Computed values

MnFeCo2Pt2Ni2 (space group Pmmm), 1 + 1 superlattice
functional: DFT (PBE)
mean separation ⟨d⟩ between iron and its 12 closest neighbors: 2.596 Å

SrCaScReO6 (space group F-43m), 1 + 1 superlattice
functional: DFT (PBEsol)
remark: doubtful
total magnetic moment per atom: 0.06 μB/atom

Ni2Co2SiGe3 (space group P1), 2/2 superlattice
functional: vdW-DF-cx
ΔHf: -0.32 eV atom⁻¹

MoVTi (space group Imma)
functional: DFT (PBEsol)
volume per atom: 15.5 Å³/atom